DFT results

r2SCAN run on hexagonal MgNi2Cu3 in P6/mmm (remark: metallic, and in good metals electrons carry most of the heat) finished: ratio of bulk to shear moduli (K/G) = 2.10, compressional wave velocity = 5.63 km s⁻¹, shear sound velocity = 3.04 km s⁻¹, average acoustic velocity = 3.39 km s⁻¹, Debye temperature = 429 K, lower limit of lattice thermal conductivity = 1.2 W m-1 K-1
r2SCAN+U run on FeAuO4 in I41md finished: ratio of bulk to shear moduli (K/G) = 2.58, compressional wave velocity = 6.21 km s⁻¹, shear sound velocity = 3.14 km s⁻¹, average acoustic velocity = 3.52 km s⁻¹, Debye temperature = 473 K, lower limit of lattice thermal conductivity = 1.4 W m-1 K-1
r2SCAN run on TiPd3Zn in C2/c (remark: metallic, and in good metals electrons carry most of the heat) finished: ratio of bulk to shear moduli (K/G) = 3.30, compressional wave velocity = 4.97 km s⁻¹, shear sound velocity = 2.31 km s⁻¹, average acoustic velocity = 2.60 km s⁻¹, Debye temperature = 316 K, lower limit of lattice thermal conductivity = 0.89 W m-1 K-1
r2SCAN+U run on O3-LiCrO2 finished: ratio of bulk to shear moduli (K/G) = 1.59, compressional wave velocity = 7.67 km s⁻¹, shear sound velocity = 4.48 km s⁻¹, average acoustic velocity = 4.97 km s⁻¹, Debye temperature = 719 K, lower limit of lattice thermal conductivity = 2.2 W m-1 K-1
r2SCAN+rVV10 run on monoclinic La4GePSe2 in P2/m (remark: metallic, and in good metals electrons carry most of the heat) finished: ratio of bulk to shear moduli (K/G) = 1.70, compressional wave velocity = 4.62 km s⁻¹, shear sound velocity = 2.65 km s⁻¹, average acoustic velocity = 2.95 km s⁻¹, Debye temperature = 286 K, lower limit of lattice thermal conductivity = 0.59 W m-1 K-1
r2SCAN run on rhombohedral BaCu4P10 in R3m finished: ratio of bulk to shear moduli (K/G) = 1.75, compressional wave velocity = 5.99 km s⁻¹, shear sound velocity = 3.41 km s⁻¹, average acoustic velocity = 3.79 km s⁻¹, Debye temperature = 423 K, lower limit of lattice thermal conductivity = 1.0 W m-1 K-1
r2SCAN run on rhombohedral Sr2BiIrO6 in R-3 finished: ratio of bulk to shear moduli (K/G) = 3.38, compressional wave velocity = 4.87 km s⁻¹, shear sound velocity = 2.24 km s⁻¹, average acoustic velocity = 2.53 km s⁻¹, Debye temperature = 310 K, lower limit of lattice thermal conductivity = 0.88 W m-1 K-1
r2SCAN run on Y2Cu4Zn3Al in P-4m2 (remark: metallic, and in good metals electrons carry most of the heat) finished: ratio of bulk to shear moduli (K/G) = 4.29, compressional wave velocity = 4.45 km s⁻¹, shear sound velocity = 1.88 km s⁻¹, average acoustic velocity = 2.12 km s⁻¹, Debye temperature = 247 K, lower limit of lattice thermal conductivity = 0.70 W m-1 K-1
r2SCAN run on NaCN2H in Pbcm finished: ratio of bulk to shear moduli (K/G) = 1.87, compressional wave velocity = 5.36 km s⁻¹, shear sound velocity = 2.99 km s⁻¹, average acoustic velocity = 3.33 km s⁻¹, Debye temperature = 439 K, lower limit of lattice thermal conductivity = 1.2 W m-1 K-1
r2SCAN run on orthorhombic Mo3Mn3B8 in Pmm2 (remark: metallic, and in good metals electrons carry most of the heat) finished: ratio of bulk to shear moduli (K/G) = 1.35, compressional wave velocity = 8.57 km s⁻¹, shear sound velocity = 5.23 km s⁻¹, average acoustic velocity = 5.78 km s⁻¹, Debye temperature = 831 K, lower limit of lattice thermal conductivity = 2.5 W m-1 K-1
r2SCAN run on tetragonal La5AgAl4 in P4/mmm (remark: metallic, and in good metals electrons carry most of the heat) finished: ratio of bulk to shear moduli (K/G) = 1.92, compressional wave velocity = 3.97 km s⁻¹, shear sound velocity = 2.20 km s⁻¹, average acoustic velocity = 2.45 km s⁻¹, Debye temperature = 241 K, lower limit of lattice thermal conductivity = 0.51 W m-1 K-1
r2SCAN run on Co2Al3Si in Fd-3m (remark: metallic, and in good metals electrons carry most of the heat) finished: ratio of bulk to shear moduli (K/G) = 1.54, compressional wave velocity = 7.81 km s⁻¹, shear sound velocity = 4.61 km s⁻¹, average acoustic velocity = 5.10 km s⁻¹, Debye temperature = 655 K, lower limit of lattice thermal conductivity = 1.8 W m-1 K-1